Computed values

1. vacancy-compensated Ba-doped ZrO₂ (monoclinic, P21/c) with 3.12% Ba on cation sites and 1.56% vacancies on O sites, clamped to the polar phase's (001) plane at -2% biaxial strain, in its own lowest orientation, one quasi-random Zr31BaO63 cell: PBEsol (remark: not checked against measurements) shortest pseudocubic lattice parameter 4.951 Å, intermediate axis length of the pseudocubic unit cell 5.170 Å, longest edge of the pseudocubic cell 5.375 Å
2. orthorhombic antipolar ZrO₂ (space group No. 61, Pbca) containing magnesium on 3.12% of its cation sites and charge-balancing oxygen vacancies on 1.56% of its O sites, clamped to the polar phase's (111) plane at +1% biaxial strain, in its own lowest orientation, one quasi-random Zr31MgO63 cell: r2SCAN+rVV10 (remark: not checked against measurements) shortest pseudocubic lattice parameter 5.065 Å, intermediate axis length of the pseudocubic unit cell 5.110 Å, longest edge of the pseudocubic cell 5.286 Å
3. polar orthorhombic (Pca21) Hf0.5Zr0.5O2 with Ce on 6.25% of the cation sites, clamped to the polar phase's (111) plane at 0% biaxial strain, in its own lowest orientation, one quasi-random Hf15Zr15Ce2O64 cell: r2SCAN (remark: not checked against measurements) shortest pseudocubic lattice parameter 5.084 Å, intermediate axis length of the pseudocubic unit cell 5.110 Å, longest edge of the pseudocubic cell 5.281 Å
4. vacancy-compensated Al-doped Hf₀.₅Zr₀.₅O₂ (monoclinic, P21/c) with 6.25% Al on cation sites and 1.56% vacancies on O sites, clamped to the polar phase's (001) plane at +3% biaxial strain, in its own lowest orientation, one quasi-random Hf15Zr15Al2O63 cell: r2SCAN (remark: not checked against measurements) shortest pseudocubic lattice parameter 5.099 Å, intermediate axis length of the pseudocubic unit cell 5.181 Å, longest edge of the pseudocubic cell 5.418 Å
5. vacancy-compensated Ga-doped Hf₀.₅Zr₀.₅O₂ (monoclinic, P21/c) with 6.25% Ga on cation sites and 1.56% vacancies on O sites, clamped to the polar phase's (001) plane at +2% biaxial strain, in its own lowest orientation, one quasi-random Hf15Zr15Ga2O63 cell: PBEsol (remark: not checked against measurements) shortest pseudocubic lattice parameter 5.121 Å, intermediate axis length of the pseudocubic unit cell 5.123 Å, longest edge of the pseudocubic cell 5.340 Å
6. Sr-doped polar orthorhombic ZrO₂ (Pca2₁) with Sr on 3.12% of cation sites and charge-compensating vacancies on 1.56% of O sites, clamped to the polar phase's (111) plane at -1% biaxial strain, in its own lowest orientation, one quasi-random Zr31SrO63 cell: r2SCAN (remark: not checked against measurements) shortest pseudocubic lattice parameter 5.059 Å, intermediate axis length of the pseudocubic unit cell 5.104 Å, longest edge of the pseudocubic cell 5.273 Å
7. antipolar orthorhombic (Pbca) Hf0.5Zr0.5O2 with Ti on 25% of the cation sites, stress-free, one quasi-random Hf12Zr12Ti8O64 cell: LDA (remark: not checked against measurements) shortest pseudocubic lattice parameter 4.886 Å, intermediate axis length of the pseudocubic unit cell 4.949 Å, longest edge of the pseudocubic cell 5.125 Å
8. P42/nmc-phase ZrO₂ with 6.25% Si cation substitution and uncompensated vacancies on 1.56% of the O sites, stress-free, one quasi-random Zr30Si2O63 cell: r2SCAN (remark: not checked against measurements) shortest pseudocubic lattice parameter 5.072 Å, intermediate axis length of the pseudocubic unit cell 5.076 Å, longest edge of the pseudocubic cell 5.224 Å
9. tetragonal P42/nmc ZrO₂ with Ge and Ti substituting 3.12% and 3.12% of the cations, respectively, stress-free, one quasi-random Zr30GeTiO64 cell: r2SCAN (remark: not checked against measurements) shortest pseudocubic lattice parameter 5.082 Å, intermediate axis length of the pseudocubic unit cell 5.083 Å, longest edge of the pseudocubic cell 5.236 Å
10. tetragonal (P42/nmc) Hf0.5Zr0.5O2 with Sc on 6.25% of the cation sites and compensating vacancies on 1.56% of the O sites, clamped to the polar phase's (001) plane at 0% biaxial strain, in its own lowest orientation, one quasi-random Hf15Zr15Sc2O63 cell: r2SCAN+rVV10 (remark: not checked against measurements) shortest pseudocubic lattice parameter 5.040 Å, intermediate axis length of the pseudocubic unit cell 5.061 Å, longest edge of the pseudocubic cell 5.241 Å
11. t-Hf₀.₇₅Zr₀.₂₅O₂:Sc (P42/nmc) with 6.25% Sc on the cation sublattice and 1.56% charge-compensating V_O on the O sublattice, stress-free, one quasi-random Hf23Zr7Sc2O63 cell: HSE06 (remark: not checked against measurements) shortest pseudocubic lattice parameter 5.063 Å, intermediate axis length of the pseudocubic unit cell 5.063 Å, longest edge of the pseudocubic cell 5.165 Å
12. orthorhombic antipolar ZrO₂ (space group No. 61, Pbca) containing magnesium on 9.38% of its cation sites and charge-balancing oxygen vacancies on 4.69% of its O sites, stress-free, one quasi-random Zr29Mg3O61 cell: r2SCAN+rVV10 (remark: not checked against measurements) shortest pseudocubic lattice parameter 5.056 Å, intermediate axis length of the pseudocubic unit cell 5.115 Å, longest edge of the pseudocubic cell 5.180 Å
13. monoclinic (P21/c) HfO2 with Al on 6.25% of the cation sites and Nb on 6.25% of the cation sites, stress-free, one quasi-random Hf28Al2Nb2O64 cell: LDA (remark: not checked against measurements) shortest pseudocubic lattice parameter 5.022 Å, intermediate axis length of the pseudocubic unit cell 5.092 Å, longest edge of the pseudocubic cell 5.213 Å
14. tetragonal (P42/nmc) HfO2 with Cd on 3.12% of the cation sites and compensating vacancies on 1.56% of the O sites, stress-free, one quasi-random Hf31CdO63 cell: PBEsol (remark: not checked against measurements; the tetragonal cell is distorted, and is tetragonal only on average; the atoms moved further after the cell was relaxed, which leaves some stress) shortest pseudocubic lattice parameter 5.058 Å, intermediate axis length of the pseudocubic unit cell 5.058 Å, longest edge of the pseudocubic cell 5.167 Å
15. yttrium and fluorine co-doped monoclinic Hf₀.₅Zr₀.₅O₂ (P21/c) with cation-site and anion-site dopant fractions of 6.25% and 3.12% respectively, stress-free, one quasi-random Hf15Zr15Y2O62F2 cell: LDA (remark: not checked against measurements) shortest pseudocubic lattice parameter 5.097 Å, intermediate axis length of the pseudocubic unit cell 5.171 Å, longest edge of the pseudocubic cell 5.248 Å
16. monoclinic (P21/c) ZrO2 with Y on 12.5% of the cation sites and compensating vacancies on 3.12% of the O sites, with the dopants filling adjacent cation planes in turn, normal to the polar phase's b axis, stress-free, Zr28Y4O62 cell: r2SCAN+rVV10 shortest pseudocubic lattice parameter 5.177 Å, intermediate axis length of the pseudocubic unit cell 5.247 Å, longest edge of the pseudocubic cell 5.306 Å